Calculated properties

The reaction O-H* + SiCl4 → O-SiCl3* + HCl (first ligand exchange) on hydroxylated monoclinic HfO₂ (1̄11) with terminal OH, bridging OH and H₂O densities of 2.3, 2.3 and 2.3 nm⁻² respectively (simulation box cross-sectional area: 1.31 nm2) was studied in r2SCAN+rVV10 (remark: other bonds change too), where its highest occupied level of the slab (after the step, with any gaseous product gone, relative to vacuum) equals -6.84 eV, its lowest unoccupied level of the slab (after the step, with any gaseous product gone, relative to vacuum) equals -2.05 eV and its change in the cell's outward dipole (after the step, with any gaseous product gone, from the surface before the step) equals -0.21 e Å.